First-principles data

compound & symmetry & method & computed band gap [eV] \\
\hline
Ti₄ZrC₄ & I4/m & r²SCAN+SOC & 0.00 \\